As incorporated on the N sublattice in β-N4Si3 (Wyckoff 6h (N), charge -2, As off-centre, without free-carrier scattering, 1e20 cm⁻³ defects, averaged over crystal directions) was studied in HSE06 (partly with r2SCAN force constants) + T-matrix and Boltzmann transport (remark: the same calculation in r2SCAN missed its lab check on dopants that give free carriers; the defect's scattering is probably a little low; may not be converged in the phonon mesh; this method makes the pure crystal's conductivity far too high), where its added thermal resistivity at 300 K equals 11 m K/kW.